Computed values

| crystal | symmetry | case | observed | theory | electron effective mass [m₀] |
|---|---|---|---|---|---|
| monoclinic potassium chromium oxide KCr3O8 | C2/m | -2% [001] uniaxial strain | - | PBE | 1.12 |
| cubic cadmium zinc telluride CdZn3Te4 | P-43m | - | - | LDA | 0.07 |
| hexagonal WO3 | P6/mmm | +3% [1-100] uniaxial strain | unstrained WO3 (P21/c): electron mass = 0.9 m_e (298 K, approximate value) | PBEsol | 0.25 |
| Cd2I3Cl | R-3m | +1.6% biaxial strain in the (0001) plane, other dimensions held | - | vdW-DF-cx | 0.45 |